{"formula": "amorphous indium gallium zinc oxide with an atomic ratio of In:Ga:Zn = 1:2:1", "case": "O atom (bonded to 1 In and 2 Ga; to 3 Ga without the defect; 3.01 Å from the defect) at an O vacancy holding one H (charge +1; as H on metal; the missing O was bonded to 1 In and 2 Ga; nearest metals Ga at 1.8 Å, Ga at 2.2 Å, In at 3.3 Å, In at 3.4 Å and Ga at 3.5 Å)", "xc": "r²SCAN", "remark": "such values missed their lab check; a learned potential made the glass", "¹⁷O quadrupolar coupling constant C_Q [MHz]": 3.77, "electric-field-gradient (EFG) asymmetry η": 0.56}
{"formula": "hydroxylated β-Ga₂O₃(010) surface with 5.8 terminal and 5.8 bridging OH groups per nm²", "case": "C atom (in C4H10Ga; bonded to 2 H, C and Ga; C-C 1.54 Å, C-Ga 1.97 Å) of the adsorbed product of the step O-H* + GaEt3 → O-GaEt2* + C2H6, coverage 0.73 per nm²", "xc": "HSE06 ΔSCF on r²SCAN+rVV10 geometries", "remark": "its lab check passed, but had no case like this; the product may have lower forms", "BE(C 1s) relative to E_vac of the surface prior to adsorption (single-line experimental calibration) [eV]": 288.53}
{"formula": "the reaction 3 HfF4(g) + 6 (CH3)2NNH2(g) → Hf3N4(s) + 6 CH3NCH2(g) + 2 NH3(g) + 12 HF(g)", "xc": "r²SCAN+rVV10//rev-vdW-DF2", "remark": "this method missed its lab check, putting depositions too far uphill", "reaction energy (electronic) [eV]": 9.09, "ΔG_rxn (200 °C, each gas at 1 bar) [eV]": 0.89, "ΔG_rxn (300 °C, each gas at 1 bar) [eV]": -0.61, "ΔG_rxn (400 °C, each gas at 1 bar) [eV]": -2.13}
{"formula": "one Sc atom incorporated in the a-SiC:H network with 42% H", "case": "charge 0, mean over cells' lowest sites", "xc": "r²SCAN+rVV10 on r²SCAN geometries", "remark": "not checked against measurements; the glass is a bond-switching model; charge or spin leaves the guest in some cells", "heat of solution relative to bulk Sc [eV]": 0.07, "formation energy with μ_Sc set to the energy of an isolated Sc atom [eV]": -4.12}
{"formula": "diamond cubic Si", "sg": "Fd-3m", "case": "Bi on Si's site next to Te on Si's site, net spin 1 μB at charge +2 and 0 μB at charge +1", "xc": "DD-r²SCAN", "remark": "one charge is never the lowest (negative U); it has rearranged away from the named sites; the pair isn't bound at some charges; such values missed their lab check", "emission bandwidth at 0 K for electron capture by a center of charge +2 [eV]": 0.08}
{"formula": "Ge(100)(2×1) with two H atoms per dimer (one on each Ge)", "case": "etch step (*Ge)2(*GeH)Ge(CH3) + HF(g) → (*Ge)2GeF(CH3) + *GeH2 (HF breaking the Ge-Ge dimer bond), 1.28 nm² cell", "xc": "r²SCAN+rVV10", "remark": "this method missed its lab check on barriers", "energy barrier from the adsorbed reactants to the transition state [eV]": 1.37, "saddle-point energy relative to the separated-reactant asymptote [eV]": 1.16, "reverse barrier [eV]": 1.56}
{"formula": "the gas-phase protolysis SiBr2(OCH3)2 + CH3OH → SiBr(OCH3)3 + HBr", "xc": "ωB97M-V//ωB97X-D3(BJ)", "remark": "this method missed its lab check on activation energies", "activation enthalpy at 298 K relative to the separated reactants on the singlet surface [kJ/mol]": 40.8}
{"formula": "V adatom on free-standing h-BN monolayer with one 90°-rotated bond (Stone-Wales defect)", "case": "where it lands from above", "xc": "r²SCAN+rVV10", "remark": "this method missed its lab check; the atom heals the defect", "Δz from the sheet mid-plane (positive upward) [Å]": 1.11}
{"formula": "bare Cu(100) substrate", "case": "ordered monolayer of the carboxylic acid C8H8O2 (R-COOH → RCOO* + ½ H2, R = benzyl), 4.51 molecules per nm², 2 per cell", "xc": "rev-vdW-DF2", "remark": "this kind of calculation missed its lab check; such tilts were far too large", "average tail tilt angle from the surface normal [degrees]": 38.5}
{"formula": "gaseous SiH(vinyl)", "case": "name: hydrido(vinyl)silicon", "xc": "binary-encounter-Bethe (BEB) theory on G0W0 levels//ωB97X-D3(BJ)", "remark": "not checked against measurements", "Maxwellian-averaged ionization rate coefficient at an electron temperature of 2 eV [m³/s]": 5.1e-16, "Maxwellian-averaged ionization rate coefficient at an electron temperature of 3 eV [m³/s]": 3.3e-15, "Maxwellian-averaged ionization rate coefficient at an electron temperature of 5 eV [m³/s]": 1.8e-14, "Maxwellian-averaged ionization rate coefficient at an electron temperature of 10 eV [m³/s]": 8e-14}
{"formula": "hydroxylated hexagonal La₂O₃(0001) surface with 10.0 OH/nm²", "case": "band of the bend of OH bonded to three La (mixed with the antisymmetric La-O stretch of OH bonded to three La; the 6th highest in wavenumber of 6 such; 6 modes per cell), 1.2 nm² cell", "xc": "rev-vdW-DF2", "remark": "such values missed their lab check in r2SCAN+rVV10; one of several forms of this termination", "harmonic vibrational frequency (intensity-weighted average) [cm⁻¹]": 409}
{"formula": "GeSe₂ (amorphous)", "case": "one CH4 molecule, at one cell's bottleneck, centred 2.25 Å from the nearest atom of the undisturbed glass, closest contact H to Se 2.77 Å, at the transition state", "xc": "r²SCAN+rVV10", "remark": "a learned potential made the glass", "rigid-host harmonic ω_max of the guest [cm⁻¹]": 3160, "2nd highest harmonic frequency of the guest (host atoms fixed) [cm⁻¹]": 3140, "3rd highest guest harmonic frequency in the frozen-host approximation [cm⁻¹]": 3130, "rigid-host harmonic frequency ω of guest mode 4 (in descending order of frequency) [cm⁻¹]": 3000, "rigid-host harmonic frequency ω of guest mode 5 (in descending order of frequency) [cm⁻¹]": 1530, "rigid-host harmonic frequency ω of guest mode 6 (in descending order of frequency) [cm⁻¹]": 1520}
{"formula": "quartz (SiO₂)", "sg": "#154", "case": "Fᵢ defect, net spin 0 μB at charge +1 and 1 μB at charge 0, in a metastable form at charge +1", "xc": "HISS", "remark": "the same atoms are lower as another defect; this method missed its lab check", "(+1/0) donor level above the valence band [eV]": 1.23, "(+1/0) donor level below the conduction band [eV]": 7.74}
{"formula": "substitutional Zn on the Pd site in amorphous Pd₈₀Si₂₀", "case": "mean over sites", "xc": "RPBE on r²SCAN geometries", "remark": "the same calculation in r2SCAN missed its lab check; a learned potential made the glass; some hops end in hardly any well; only 2 sites gave a value; sites were chosen for an easy hop of the host's atom", "difference in vacancy-mediated diffusion activation energy from Pd self-diffusion, taken as barrier difference less vacancy binding energy [eV]": -0.18}
{"formula": "zinc-blende CdTe", "sg": "#216", "case": "I_Te defect, with the pure elements as reservoirs", "xc": "HSE", "remark": "not checked against measurements", "defect formation energy at mid-gap [eV]": 0.02, "defect charge state q (EF at midgap) [e]": 1, "E_form at the VBM (q = +1) [eV]": -0.77}
{"formula": "cleavage of the Si–Br bond in the Si(SiH₃)₃–Br cluster model of halogen-etched silicon by OH⁻ in aqueous solution", "case": "6 further explicit waters, etchant at 1 mol/L, direct path with no adduct", "xc": "PBE0-D3(BJ)/SMD//B3LYP-D4", "remark": "this method missed its lab check; the change with temperature is unreliable; rough, as its top isn't a saddle", "log10 of the pseudo-first-order Eyring rate constant per bond in s⁻¹ at 80 °C and 1 mol/L etchant": 6.5}
{"formula": "fluorinated monoclinic ZrO2(-111), with 18.0 F per nm²", "case": "reaction Zr(acac)3* + F* → Zr vacancy + ZrF(acac)3(g) at a top Zr atom (originally bonded to 6 F; already out on the surface, 6.4 Å from its lattice site), in a rebuilt form of the surface, 1.33 nm² cell", "xc": "HSE06-D3(BJ)//r²SCAN+rVV10", "remark": "not checked against measurements; crowded by its periodic images; the surface has many rebuilt forms, and lower ones may exist; the surface is metastable, as it has a lower form", "energy cost of releasing the etch product from the surface into the gas phase [eV]": 4.27}
{"formula": "InP(110) (clean surface)", "case": "F atom (bonded to Mo; one of 6 alike) of intact adsorbed MoF6, coverage 0.68 per nm²", "xc": "r²SCAN ΔSCF on r²SCAN+rVV10 geometries", "remark": "not checked against measurements", "initial-state component of the F 1s binding energy shift with respect to F bound to Mo in gaseous MoF₆ [eV]": -1.40}
{"formula": "wurtzite GaN", "case": "(Al_Ga + V_Ga) complex, net spin 2 μB at charge -1 and 1 μB at charge -2", "xc": "HSE", "configuration coordinate displacement ΔQ for the -1/-2 transition [amu^½ Å]": 1.60, "max. atomic displacement, -1/-2 [Å]": 0.10}
{"formula": "cubic diamond (C)", "case": "W_C defect, charge +2, W relaxed off the site, no free-carrier scattering, 1e20 defects/cm³", "xc": "PBEsol (partly with r²SCAN force constants) + T-matrix and Boltzmann transport", "remark": "the same calculation in r2SCAN missed its lab check on dopants that give free carriers; from a small supercell, whose images affect the defect strongly", "average defect scattering rate of 4 THz phonons from the force-constant difference alone [ns⁻¹]": 0.45, "average defect scattering rate of 6 THz phonons from the force-constant difference alone [ns⁻¹]": 2.3, "average defect scattering rate of 8 THz phonons from the force-constant difference alone [ns⁻¹]": 7.8, "average defect scattering rate of 12 THz phonons from the force-constant difference alone [ns⁻¹]": 60, "average defect scattering rate of 16 THz phonons from the force-constant difference alone [ns⁻¹]": 200, "average defect scattering rate of 24 THz phonons from the force-constant difference alone [ns⁻¹]": 160}
{"formula": "a-Si:H with 10 at.% H (H₁₂Si₁₀₈ model)", "case": "reaction Si-H + H2S → Si-SH + H2 of one molecule with one Si-H bond, at one 1.5 Å bond picked for a low product, with the attacked Si bonded to 1 H and 3 Si, and the leaving H to 1 Si", "xc": "rev-vdW-DF2 on r²SCAN+rVV10 geometries", "remark": "not checked against measurements; a learned potential made the glass; other bonds change too; some cells of the glass have a lower form", "initial-state energy (molecule next to the bond) referenced to the free gas and the bare glass [eV]": -0.40}
{"formula": "TiAlN₂", "sg": "#141", "case": "He at a vacancy trap on the Al sublattice, He next to 6 N and 4 Al, one Ti atom moved from its own site to a site of Al", "xc": "r²SCAN+rVV10 on rescaled r²SCAN geometries", "remark": "not checked against measurements; the lone vacancy reconstructs, with one Ti atom moved from its own site to a site of Al", "ZPE-uncorrected E_bind(He_i–vacancy) with attraction taken as positive [eV]": 4.03, "vacancy trap binding energy for the helium interstitial (attraction positive, r2SCAN ZPVE included) [eV]": 4.08}
{"formula": "amorphous In-Ga-Zn oxide (In:Ga:Zn = 4:1:1)", "case": "In atom (neighbours O at 2.04, 2.04, 2.07, 2.33 and 2.48 Å; nearest metal In at 3.25 Å; 2.59 Å from the defect) at an O vacancy (charge +2; the missing O was bonded to 4 In; nearest metals In at 2.0 Å, In at 2.6 Å, In at 2.6 Å, In at 2.7 Å and In at 3.6 Å)", "xc": "HSE06 on r²SCAN geometries", "remark": "such values missed their lab check, which had only other elements; a learned potential made the glass; includes a lasting rearrangement of the glass", "¹¹⁵In NQCC (C_Q) [MHz]": 336, "electric-field-gradient (EFG) asymmetry η": 0.61}
{"formula": "the first intermediate in the aqueous oxidation of the Si-Ge bond of Si(GeH3)(OH)F-GeH3 (a cluster model of SiGe) by HO2⁻", "case": "3 further explicit waters, etchant at 1 mol/L, multistep oxidation; at this point: adduct", "xc": "B3LYP-D4/C-PCM", "d(Si–Ge) for the bond to the leaving group [Å]": 2.418}
{"formula": "ordered Ga₀.₅Al₀.₅Sb", "sg": "#115", "case": "Fe_Ga defect, an ordered alloy", "xc": "r²SCAN+rVV10 with HSE06 band edges", "remark": "this method missed its lab check", "highest thermodynamically stable charge state [e]": 0.00, "lowest thermodynamically stable charge state [e]": -1}
{"formula": "gas-phase conversion of SnCl₄ to SnBrCl₃ via protonolysis by HBr with release of HCl", "xc": "PW6B95-D3(BJ)//ωB97X-D3(BJ)", "remark": "the same calculation in ωB97M-V missed its lab check on activation energies", "activation enthalpy at 298 K relative to the separated reactants on the singlet surface [kJ/mol]": 63.8}
{"formula": "interfacial Al dangling bond backed by three N, with F added, in Si₃N₄ on the polar faces of Al₀.₂₅Ga₀.₇₅N", "case": "0.7 Å into the Al0.25Ga0.75N from interface 1, the metal face, (0001), of Al0.25Ga0.75N against Si3N4", "xc": "HSE", "remark": "one site in one model", "net spin polarization N↑ − N↓ in charge state 0 [Bohr magnetons]": 0.00, "nearest-neighbor distance of the F atom, to Al, charge state 0 [Å]": 1.694, "IAO charge on the fluorine atom (q = 0) [e]": -0.57}
{"formula": "wurtzite GaN with 16.7% Cr on the cation sublattice", "case": "stress-free, one quasi-random Ga40Cr8N48 cell", "xc": "HSE", "remark": "this method missed its lab check", "theoretical band gap Eg (counting any defect levels) [eV]": 1.73}
{"formula": "H_O (one H on an O site) in amorphous SnO₂", "case": "mean over sites, Fermi level at the conduction band minimum, against ½O2 and ½H2", "xc": "DD-PBE0", "remark": "a learned potential made the glass; not checked against measurements", "defect formation energy, q = +1 [eV]": 2.80}
{"formula": "zinc-blende SiGe", "sg": "F-43m", "case": "Pd on Si's site, an ordered alloy, charge +1, spin 1/2, about C3v symmetry, nucleus: Ge with 4 Si at 2.40 to 2.41 Å, 7.96 Å from the atom with the most spin, mean of 3 alike", "xc": "PBEsol on HSE06 geometries", "remark": "sensitive to the k-mesh; the isotropic part lacks core polarization", "isotropic ⁷³Ge hyperfine constant [MHz]": -3.55, "b(⁷³Ge) (hyperfine tensor with A∥ = a + 2b) [MHz]": -0.75}
{"formula": "baddeleyite (ZrO₂)", "case": "(Ga_Zr + Ge_Zr) complex, charge 0, spin 1/2, about C1 symmetry, nucleus: Ga with 4 O at 1.89 to 1.94 Å, part of the defect, 2.46 Å from the atom with the most spin", "xc": "DD-PBE0 on HSE06 geometries", "remark": "a lower, rearranged state exists", "nuclear quadrupole coupling constant (NQCC) of gallium-69 [MHz]": 32.3, "atomic spin population (Voronoi partitioning) [electrons]": -0.009}
{"formula": "O_i point defect near the interface of a-HfO₂ on a-InGa₃Zn₂O₈", "case": "6.3 Å into the amorphous InGa3Zn2O8 from interface 1, bonded to 1 Ga + 1 O at charge +1, bonded to 1 Ga + 1 In + 2 Zn at charge -2", "xc": "HSE", "remark": "one site in one model; this method missed its lab check", "ε(+1/0) − E_VBM, a-InGa₃Zn₂O₈ [eV]": 1.28, "trap level (+1/0) below EC of a-InGa₃Zn₂O₈ [eV]": 1.58, "ε(+1/0) − E_VBM, a-HfO₂ [eV]": 0.91, "trap level (+1/0) below EC of a-HfO₂ [eV]": 4.65}